First-principles data

tetragonal perovskite SrRuO₃ (No. 140), uniaxially strained by -2% along [001] / MACE-MPA-0 (machine-learned potential) / lowest optical phonon at the zone centre (negative if imaginary) -74.07 cm⁻¹
orthorhombic Ti-Ta-W-Mo compound TiTaWMo (No. 35) / PET-OMat-S (machine-learned potential) / energy of formation -0.05 eV per atom
monoclinic sodium lead sulfide Na₂Pb₂S₃ (No. 12) / r²SCAN+rVV10+SOC / volume 27.9 Å³ per atom
tetragonal strontium gallium phosphide SrGaP (No. 129) / HSE06 hybrid DFT (remark: without LO-TO splitting) / top optical phonon 396 cm⁻¹